Relaxed structures from a DFT study of an extra F atom in amorphous TaN

They can include metastable forms, forms that only their symmetry keeps from distorting, and reference structures, such as a clean host or a free molecule. Many lattices were held, and may come from another functional. Learned potentials proposed many of the starting structures, and made any amorphous part.

A cell of the glass with one added F atom (1 F, 56 N and 56 Ta atoms), relaxed in r2SCAN:
113
Lattice="10.8388 -0.2124 0.128 -0.2173 11.0257 0.0145 0.1401 0.0187 11.3057" pbc="T T T"
N 2.91 2.901 0.041
N 4.334 10.599 0.29
Ta 9.441 3.443 0.369
N 6.965 7.55 0.373
N 7.997 1.911 0.673
N 1.503 9.198 0.656
Ta 5.885 9.334 0.791
Ta 0.126 10.939 0.826
Ta 0.395 5.693 1.04
N 9.974 7.238 1.043
N 5.46 2.123 1.317
N 5.094 5.035 1.349
Ta 6.866 3.734 1.447
N 2.236 0.709 1.54
Ta 1.211 2.734 1.457
Ta 3.952 3.465 1.699
Ta 3.475 6.511 1.651
Ta 8.227 0.131 1.93
N 2.228 4.817 1.913
Ta 3.116 9.797 1.942
N 10.43 3.683 2.205
Ta 6.347 6.507 2.207
N 4.921 8.186 2.209
Ta 8.477 8.184 2.227
N 10.24 0.77 2.423
Ta 0.526 8.266 2.363
N 2.512 7.933 2.767
N 0.107 6.3 3.077
Ta 5.75 1.142 3.215
Ta 9.087 4.978 3.171
N 7.033 4.786 3.321
N 7.786 1.62 3.471
N 4.017 2.471 3.46
N 1.228 2.613 3.544
Ta 2.546 1.007 3.626
F 4.409 6.04 3.603
Ta 9.857 2.317 3.744
Ta 5.853 9.346 3.666
N 4.033 10.5 3.785
Ta 1.194 4.728 3.883
N 6.978 7.562 3.854
N 9.826 8.34 3.94
N 1.283 10.225 3.929
Ta 10.049 10.345 3.89
Ta 2.45 8.639 4.697
Ta 7.143 3.129 4.774
N 8.938 6.106 5.023
N 1.983 6.469 5.048
Ta -0.001 7.037 5.091
Ta 8.188 8.473 5.208
Ta 6.995 5.815 5.317
Ta 7.917 0.42 5.375
N 10.26 0.847 5.358
N 5.926 1.382 5.478
Ta 4.242 2.76 5.462
N 2.643 4.068 5.487
N 5.478 4.367 5.457
Ta 3.837 5.853 5.627
Ta 1.088 2.562 5.653
N 2.961 1.104 5.77
N 4.01 8.401 5.905
N 6.539 9.672 5.899
Ta 4.495 10.622 5.891
Ta 1.066 10.829 6.094
Ta 9.491 4.311 6.191
N 1.109 8.648 6.226
N 8.153 2.384 6.415
N 5.467 6.487 6.595
Ta 1.486 5.222 6.863
N 8.891 8.233 7.032
N 10.5 6.059 7.226
N 7.714 5.028 7.332
Ta 5.617 8.32 7.302
Ta 9.769 1.4 7.429
N 1.215 1.65 7.623
N 4.387 2.964 7.586
N 10.264 10.336 7.629
Ta 6.258 1.771 7.678
Ta 5.645 4.665 7.667
Ta 2.754 9.012 7.686
Ta 8.157 9.965 7.805
Ta 3.391 1.053 7.922
Ta 10.674 8.22 7.936
N 10.033 3.454 8.142
Ta 8.103 6.769 8.271
N 1.891 4.444 8.816
N 4.21 8.006 8.801
Ta 8.167 3.709 9.028
N 6.953 8.603 8.963
Ta 0.803 10.918 9.032
N 7.599 1.68 9.234
N 2.9 10.51 9.247
Ta 10.74 5.282 9.305
Ta 2.857 6.35 9.276
Ta 0.647 2.72 9.372
N 4.706 5.273 9.395
Ta 3.62 3.498 9.48
N 4.833 1.604 9.621
N 9.622 7.298 9.637
Ta 5.656 7.122 9.977
Ta 9.198 0.796 10.432
Ta 8.403 8.957 10.431
N 10.24 10.032 10.539
N 1.274 6.282 10.573
Ta 0.486 8.196 10.588
Ta 3.37 9.012 10.599
Ta 3.248 0.88 10.91
N 7.683 4.265 10.933
Ta 6.356 1.164 10.992
N 3.71 6.98 11.111
Ta 8.594 6.09 11.203
N 7.409 10.607 11.202
N 10.921 1.758 11.362

A cell of the glass with one added F atom (1 F, 56 N and 56 Ta atoms), relaxed in r2SCAN:
113
Lattice="11.1741 0.145 -0.0161 0.1468 11.2452 0.08 -0.0188 0.0754 10.7747" pbc="T T T"
N 7.515 1.493 0.128
N 2.3 1.949 0.097
N 9.963 3.957 0.062
Ta 3.757 3.658 0.223
Ta 10.336 6.154 0.342
Ta 10.35 9.203 0.293
Ta 1.704 7.809 0.433
Ta 7.694 7.989 0.452
Ta 6.767 4.94 0.581
N 3.203 10.376 0.623
Ta 5.09 9.547 0.967
Ta 7.954 10.811 1.138
Ta 3.71 0.96 1.228
N 10.47 1.812 1.537
N 9.57 7.664 1.476
Ta 6.369 2.176 1.608
N 3.808 5.31 1.569
Ta 1.625 5.062 1.697
N 3.693 8.067 1.664
N 7.852 3.738 1.817
N 5.548 0.107 1.889
Ta 1.344 2.193 2.038
N 0.632 8.953 1.972
N 6.747 6.37 2.092
Ta 9.886 3.756 2.231
N 7.307 9.144 2.227
N 10.778 5.538 2.477
N 8.027 0.939 2.7
Ta 2.574 9.547 2.651
F 1.011 0.116 2.783
Ta 4.143 3.664 2.87
Ta 9.573 9.128 3.024
N 3.041 1.847 3.145
Ta 0.439 7.179 3.122
Ta 9.94 0.702 3.197
Ta 3.76 6.593 3.232
Ta 6.968 4.706 3.458
Ta 6.905 7.691 3.584
N 5.923 2.58 3.683
N 0.316 2.788 3.659
N 2.47 4.836 3.72
Ta 4.403 0.42 3.788
N 5.064 5.056 4.111
N 2.206 7.702 4.052
N 8.749 4.075 4.314
N 5.04 7.836 4.368
Ta 9.327 6.116 4.516
N 10.655 10.162 4.503
Ta 7.322 1.278 4.552
N 3.389 10.218 4.613
N 8.579 8.347 4.681
Ta 2.359 2.983 4.971
N 9.345 1.399 5.133
N 6.25 11.088 5.068
Ta 10.362 3.294 5.208
N 7.202 6.264 5.195
N 11.219 6.771 5.178
Ta 5.231 3.393 5.524
Ta 2.114 5.986 5.534
N 4.079 1.626 5.58
Ta 1.976 9.028 5.685
N 1.292 1.333 5.752
Ta 10.92 0.183 5.94
Ta 4.997 6.205 5.885
Ta 10.284 8.516 5.916
Ta 5.12 9.432 5.883
N 0.895 3.982 6.148
N 7.073 2.564 6.193
N 3.558 4.491 6.171
Ta 7.691 4.696 6.404
Ta 7.505 8.084 6.532
Ta 2.929 0.196 6.602
Ta 10.8 5.623 6.928
Ta 5.722 0.803 7.034
N 3.345 9.44 7.134
N 0.481 9.513 7.095
N 9.537 3.876 7.234
Ta 8.717 1.923 7.304
N 5.474 7.756 7.331
N 6.766 9.966 7.259
N 9.597 11.217 7.499
Ta 0.997 2.326 7.576
N 1.512 6.414 7.551
N 4.985 2.672 7.904
Ta 3.316 7.49 7.857
Ta 4.043 4.475 8.22
N 7.241 1.053 8.432
N 1.813 0.422 8.454
Ta 0.378 7.984 8.543
N 4.549 11.194 8.541
Ta 8.935 7.444 8.642
N 2.132 3.656 8.712
Ta 6.286 6.326 8.704
Ta 8.27 10.25 8.727
Ta 11.191 11.167 8.847
Ta 5.615 9.225 8.941
Ta 3.399 1.711 9.034
N 10.625 6.058 9.016
N 10.799 1.997 9.092
Ta 8.874 4.483 9.119
Ta 2.937 9.954 9.399
Ta 6.534 2.729 9.484
Ta 1.611 5.629 9.509
N 5.309 4.818 9.915
N 0.958 9.509 9.983
N 8.068 6.159 10.203
Ta 0.741 3.286 10.342
N 9.561 11.071 10.346
N 5.743 7.731 10.414
N 6.844 10.048 10.387
Ta 9.41 1.9 10.572
N 4.886 1.985 10.58
Ta 4.059 6.657 10.759

A cell of the glass with one added F atom (1 F, 56 N and 56 Ta atoms), relaxed in r2SCAN:
113
Lattice="10.9836 0.1176 -0.1858 0.1194 11.182 0.0872 -0.1883 0.0863 11.0105" pbc="T T T"
Ta 9.253 3.413 -0.016
N 1.515 9.731 0.175
Ta 4.539 10.988 0.217
Ta 7.097 5.613 0.277
N 8.471 10.123 0.384
N 2.221 5.807 0.528
N 10.165 1.511 0.614
Ta 1.21 0.576 0.655
Ta 4.258 5.064 0.78
N 9.53 6.25 0.776
N 5.628 1.296 0.952
Ta 1.272 4.031 1.137
Ta 5.298 7.844 1.3
Ta 8.609 8.113 1.273
Ta 3.544 2.079 1.378
N 10.596 8.795 1.442
N 8.104 4.109 1.47
Ta 0.554 6.844 1.51
N 5.78 9.78 1.55
Ta 6.345 3.077 1.617
Ta 9.963 10.728 1.7
N 3.072 11.148 1.881
Ta 7.243 11.132 2.016
N 1.522 2.221 2.151
N 7.024 6.963 2.172
Ta 1.632 9.327 2.218
N 4.451 3.722 2.41
N 4.254 6.48 2.392
Ta 9.429 5.195 2.63
Ta 10.488 2.198 2.663
N 0.535 5.111 2.741
N 8.93 0.838 2.908
N 8.385 9.44 3.028
Ta 5.878 5.361 3.184
Ta 4.618 10.394 3.164
N 1.422 7.676 3.397
N 6.031 0.542 3.637
Ta 2.115 0.833 3.709
N 6.602 3.504 3.753
N 9.289 3.425 3.926
Ta 3.585 7.683 3.866
Ta 8.04 7.487 4.017
N 2.689 9.749 4.03
Ta 4.775 2.35 4.052
Ta 7.719 1.854 4.167
Ta 1.094 6.016 4.535
N 0.215 1.195 4.617
N 9.446 6.128 4.598
Ta 9.811 10.846 4.594
N 2.777 2.53 4.651
N 5.134 9.066 4.7
N 6.546 6.368 4.943
N 3.039 5.766 4.957
F 10.047 8.803 5.093
Ta 7.902 4.6 5.185
Ta 1.149 8.893 5.295
N 0.455 4.357 5.523
Ta 6.697 10.584 5.452
N 7.631 8.755 5.608
Ta 10.296 2.773 5.73
Ta 4.91 5.324 5.888
Ta 3.615 9.993 5.894
Ta 2.333 3.904 6.019
N 0.874 7.034 6.319
Ta 0.851 0.2 6.416
Ta 3.357 1.484 6.398
Ta 5.948 7.9 6.428
N 6.307 3.964 6.712
Ta 10.236 5.606 6.659
N 5.186 11.271 6.656
Ta 2.993 7.075 6.811
Ta 8.584 0.657 6.868
Ta 6.027 1.989 6.867
N 1.301 2.3 6.969
N 8.255 5.494 7.007
Ta 8.709 8.938 7.328
N 3.477 4.884 7.442
N 4.256 8.635 7.398
N 0.627 9.559 7.469
N 9.7 2.116 7.715
N 2.783 11.156 7.715
N 5.705 6.345 7.82
Ta 8.165 3.594 7.977
N 9.687 7.233 8.031
N 4.51 2.296 8.349
Ta 0.706 7.754 8.356
N 0.643 5.322 8.485
Ta 4.657 10.446 8.539
Ta 0.253 3.234 8.6
Ta 7.612 6.694 8.572
Ta 5.271 4.521 8.715
N 9.001 10.531 8.716
N 2.714 7.068 8.891
Ta 1.673 10.345 9.236
Ta 2.553 4.988 9.391
Ta 4.766 7.57 9.355
Ta 2.838 1.948 9.504
Ta 9.81 1.013 9.614
N 0.841 1.264 9.62
N 8.203 4.957 9.718
Ta 7.301 9.513 9.687
N 8.04 2.174 9.827
Ta 10.101 5.928 9.76
N 6.07 11.103 9.781
Ta 6.118 1.986 9.864
N 3.608 9.392 9.948
Ta 10.285 9.45 10.283
N 0.277 7.461 10.434
N -0.076 3.981 10.578
N 6.713 7.741 10.587
N 5.708 3.983 10.715
Ta 2.321 8.006 10.768
N 2.875 3.55 10.896
